DFT results

1. V2AlC (P6_3/mmc), In diffusing by the vacancy mechanism, on Al's site, paired with a vacancy of Al: DFT-r2SCAN magnetic moment of In in the lowest-energy state 0 μB, ΔV_rel (ground state) 4.5 Å^3, shortest In-V distance in the lowest-energy state 2.71 angstrom, shortest In-Al distance in the lowest-energy state 2.84 angstrom
2. clean Cu(100), C atom (bonded to H, 2 C and Hf; one of 5 alike) of intact adsorbed HfCp(NMe2)3, coverage 0.99 per nm²: r²SCAN on r²SCAN+rVV10 geometries (remark: the hole is probably overscreened in this small cell; a charge-transfer final state, so the main line may lie higher) final-state partial charge on C from Bader analysis, including the charge of the core hole -1.30 e, Bader electrons gained by the adsorbate upon core-hole creation (overestimates the charge transfer) 0.82
3. diamond cubic Si, W on a lattice site (W_Si), charge -1, 1 unpaired electron, no free-carrier scattering: HSE06 (partly with r²SCAN force constants) + T-matrix and Boltzmann transport (remark: the same calculation in r2SCAN missed its lab check on dopants that give free carriers; leaves out scattering by the defect's spin or reorientation; rough, as it's largely extrapolated to long waves; from a small supercell, whose images affect the defect strongly; the force constants are rough) κph (T = 300 K, n_def = 1 × 10²¹ cm⁻³) 16.7 W/m-K
4. the gas-phase oxidative addition NiCl2 + GeH4 → NiH(GeH3)Cl2: PBE0-D3(BJ)//ωB97X-D3(BJ) (remark: the same calculation in ωB97M-V missed its lab check on transition metals' reaction enthalpies; spin-contaminated; a species has a lower, rearranged form) enthalpy of reaction at 298 K 137.1 kJ/mol
5. wurtzite AlN, Ge at the Al position next to a missing N atom (Ge_Al–V_N), net spin 1 μB at charge +1 and 0 μB at charge 0: DFT-r2SCAN ΔQ in the one-dimensional configuration coordinate diagram (+1/0) 1.68 amu^½ Å, largest atomic displacement between the +1 and 0 charge states 0.14 angstrom
6. sphalerite-type ZnO with Co occupying 8.33% of the cation sublattice, stress-free, one quasi-random Zn44Co4O48 cell: HSE06 on r²SCAN+rVV10 geometries (remark: this method missed its lab check; an electronic state is unsure; a structure has almost no gap, so the k-mesh may be too coarse) theoretical bandgap energy (counting any defect levels) 1.93 eV
7. ferroelectric Pca2_1 Hf0.5Zr0.5O2(001) film sandwiched between Mo(110) electrodes under short-circuit conditions, 8 cation planes thick, ordered alloy, bcc Mo strained to fit the film, abrupt single-domain model, polarization counted from cubic fluorite, with Nb in place of the metal of the electrode's first plane at its top interface: TASK on r²SCAN+rVV10 geometries (remark: not checked against measurements; such voltages were far off in lab checks, mostly with the wrong sign) built-in bias Vbi (TE minus BE electron barrier, D = 0) -0.51 V
8. H-covered Ge(111), reaction GeH3SiH3(g) + H* → GeH3* + SiH4(g) (exchange with a surface group; the molecule's Ge atom gives one of its own H atoms to the leaving group, and takes the surface's) at a surface Ge atom, 1.25 nm² cell: rev-vdW-DF2//r²SCAN+rVV10 (remark: not checked against measurements) adsorption energy of the reactant before it reacts (negative values mean binding) -0.21 eV, net reaction energy including product desorption, from separated reactants to separated products -0.45 eV, reaction energy from separated reactants to adsorbed products, before desorption -0.57 eV, ΔE_des of the gaseous product 0.13 eV
9. amorphous InGaZnO_x (In/Ga/Zn molar ratio 2/1/3), O atom (bonded to 2 Ga and 2 Zn; 3.03 Å from the defect) at an O vacancy holding one H (charge -1; as H on metal; the missing O was bonded to 2 In and 2 Zn; nearest metals Zn at 1.7 Å, In at 1.8 Å, Zn at 2.0 Å, In at 2.4 Å and In at 3.5 Å): LAK on r²SCAN geometries (remark: such values missed their lab check; a learned potential made the glass; it may ionize in a larger cell; metals trap two of the electrons, and in HSE06 such forms are almost never as stable as charge +1) ¹⁷O quadrupolar coupling constant C_Q 4.27 MHz
10. amorphous In-Ga mixed oxide with a molar In-to-Ga ratio of 1:2, O atom (neighbours Ga at 1.83 Å (which has 4 O), Ga at 1.93 Å (4 O), Ga at 1.94 Å (5 O)), defect-free, quenched sample 6, 1 eV broadening, energy scale calibrated to ZnO's measured peak: r²SCAN with half a core hole (remark: such values missed their lab check; a learned potential made the glass) O K-edge absorption threshold (taken at a cross-section of 0.25 Mb) 533.18 eV, O K-edge absorption centroid position in the 528–548 eV window 539.04 eV, position of the 1st of 2 absorption peaks at the O K edge 535.7 eV, energy of the 2nd of 2 maxima in the oxygen K-edge X-ray absorption spectrum 538.2 eV
11. β-Si3N4(10-10) with 4.5 × 10¹⁴ NH2/cm² and 4.5 × 10¹⁴ NH/cm², etch step (*N)2Si(OH)2 + H2O(g) + H2O(g) → (*N)Si(OH)3 + *NH + H2O(g) (H2O breaking the Si-N back bond, with a second H2O as the proton's relay; once the site has reacted with 1 H2O), 1.32 nm² cell: HSE06-D3(BJ)//r²SCAN+rVV10 (remark: not checked against measurements) combined adsorption energy E_ads of both molecules in the pre-reaction complex (negative if favourable) -1.37 eV, reaction energy ΔEr (free reactants → free products) -0.22 eV, E(separated products) − E(separated reactants) at the best site found -0.45 eV, reaction energy from separated reactants to adsorbed products -0.69 eV
12. α-AlF3(11-20) surface, ligand transfer F* + SiCl4 → Cl* + SiFCl3, which hands Cl to a top Al atom (originally bonded to 5 F), 1.39 nm² cell: transition-state theory on HSE06-D3(BJ)//r²SCAN+rVV10 (remark: r2SCAN+rVV10 missed its lab check on barriers; the products lie above the transition state) log10 of the rate in s⁻¹ at which a free site reacts over the barrier with the gas at 1 Torr, 150 °C 3.1, log10 of the rate in s⁻¹ at which a free site reacts over the barrier with the gas at 1 Torr, 250 °C 2.5, log10 of the rate in s⁻¹ at which a free site reacts over the barrier with the gas at 1 Torr, 350 °C 2.1, log10 of the surface reaction rate constant in s⁻¹ at 150 °C, from the adsorbed state 7.7, log10 of the surface reaction rate constant in s⁻¹ at 250 °C, from the adsorbed state 8.5, log10 of the surface reaction rate constant in s⁻¹ at 350 °C, from the adsorbed state 9.1
13. (100) facet of LiF, ligand transfer F* + Al(C2H5)3 → C2H5* + AlF(C2H5)2, which hands C2H5 to a top Li atom (originally bonded to 5 F), 1.18 nm² cell: RPBE//r²SCAN+rVV10 (remark: r2SCAN+rVV10 missed its lab check on barriers; a higher saddle may lie on the way; a lower path may exist; the saddle covers only part of the step) reaction barrier with respect to the adsorbed reactant 2.04 eV, apparent activation barrier relative to the separated reactants 2.09 eV, reverse activation barrier relative to an intermediate 1.33 eV, largest cumulative energy rise from any state to a later one on the reaction and desorption pathway 2.09 eV
14. unpassivated clean In0.5Ga0.5As(110) surface, reaction AsH3(g) → AsH2* + H* (dissociative adsorption; AsH2 goes to the Ga atom and H to the As atom) at two bonded surface atoms (bare Ga and bare As), 1.46 nm² cell: r²SCAN+rVV10 (remark: one random arrangement of the alloy) Bader atomic charge Q(Ga) of the reacting atom in the transition-state structure 0.73 e, Bader atomic charge Q(H) of the reacting atom in the transition-state structure -0.15 e
15. Pt(111), with a quarter layer of O in fcc hollows (2×2), C atom (in C5H4N; bonded to H, N and C) of reacted pyridine (split into C5H4N (on O and Pt) and H (on Pt)), coverage 0.94 per nm²: r²SCAN ΔSCF on r²SCAN+rVV10 geometries (remark: not checked against measurements; other products may be lower) core-level C 1s binding-energy shift (relative to C bonded to H, N and C in gaseous pyridine, after adding the adsorbate-free surface's work function) -0.81 eV, initial-state part of the C 1s shift (relative to C bonded to H, N and C in gaseous pyridine, after adding the adsorbate-free surface's work function) 1.49 eV, final-state (screening) part of the C 1s shift (relative to C bonded to H, N and C in gaseous pyridine, after adding the adsorbate-free surface's work function) -2.30 eV
16. elementary step SiH4* → H* + SiH3* on an Si-terminated MnP-type RhSi(011) slab (lattice setting b < a < c) carrying 15.2 preadsorbed Si per nm², 1.58 nm² cell: harmonic transition-state theory on optB88-vdW//rev-vdW-DF2 (remark: the same calculation in rev-vdW-DF2 missed its lab check on clean surfaces' barriers) log10(kf/s⁻¹) at 200 °C 3.3, log10(kf/s⁻¹) at 300 °C 4.6, log10(kf/s⁻¹) at 400 °C 5.5, base-10 logarithm of the per-site reverse rate constant in s⁻¹ at 300 °C and unit coverages -1.6, log10 of the fraction of gas-phase collisions with the surface that lead to reaction at 300 °C -6.3